r2SCAN gives a neutral vacancy on the N sublattice (V<sub>N</sub>) (site 1 of 2) in Ga<sub>3</sub>Sc<sub>2</sub>YN<sub>6</sub> in C2/m, #12 (supercell size: 36 atoms) a calculated largest gap near E<sub>F</sub> of 0.914 eV and a calculated E<sub>gap</sub> (HOMO-LUMO) of 0.000 eV.